Calculated properties

| compound | space group | case | functional | remark | result |
|---|---|---|---|---|---|
| orthorhombic CaZn3O4 (calcium zinc oxide) | Amm2, orthorhombic | +2% biaxial strain in the (010) plane | LDA | doubtful | mh* (harmonic average over directions) 0.718 m0 |
| trigonal Pd-Cu-In compound PdCuIn | P3m1, trigonal | - | LDA | - | mean density of states in a window of roughly ±0.2 eV centred on EF 0.354 states/eV per atom |
| monoclinic H4CaMgO4 | C2/m, monoclinic | - | SevenNet-l3i5+D3(BJ) (machine-learned potential) | - | bulk modulus K 54 GPa |
| rhombohedral ScGaO3 (scandium gallium oxide) | R3c, rhombohedral | -1% uniaxial strain along [0001] | GGA-PBEsol | - | me* 0.49 m0 |
| KLaRu2O6 | I-42m | +0.75% biaxial strain in the (001) plane | MACE-MPA-0 (machine-learned potential) | - | strain energy Es 0.778 meV atom⁻¹; direction-averaged in-plane stress σip (positive for tension) 1.331 GPa |
| monoclinic Nb3VO8 (niobium vanadium oxide) | P2/m, monoclinic | -4.5% biaxial strain in the (001) plane, other dimensions held | GGA-PBE | - | magnetization M 0.2 μB per atom |
| rhombohedral ordered Ge0.5Si1.5C3 | R3m, rhombohedral | at 1.5 GPa | WC | doubtful | mean density of states in a window of roughly ±0.2 eV centred on EF 0.175 states/eV per atom |
| tetragonal RuSe2 (ruthenium selenide) | P42/mnm, tetragonal | - | GGA-PBEsol | - | mean density of states in a window of roughly ±0.2 eV centred on EF 0.457 states/eV per atom; direction-averaged ωp 2.730 eV; intraband plasma frequency ωp (E ∥ ab) 2.899 eV; ħω_p,c 2.353 eV; direction-averaged ρλ 26.13 10⁻¹⁶ Ω m²; ρλ perpendicular to the c-axis 23.85 10⁻¹⁶ Ω m² |
| tetragonal Sr2TiN2Br2 | I4/mmm, tetragonal | at 10 GPa | PBE+rVV10L | - | V/N 17 Å³/atom |
| rhombohedral Al3BP4 | R3m, rhombohedral | on the lattice of Al3BAs4 | GGA-PBEsol | - | me* 0.18 m0 |
| tetragonal Ca2CdNiO6 (calcium cadmium nickel oxide) | P4/mmm, tetragonal | - | SevenNet-l3i5 (machine-learned potential) | - | lowest q = 0 optical phonon frequency ν_opt (minus sign if imaginary) -205.4 cm^-1 |
| zinc blende AlP | - | +1% biaxial strain in the (111) plane | GFN1-xTB (tight binding) | - | V/N 22 Å³/atom |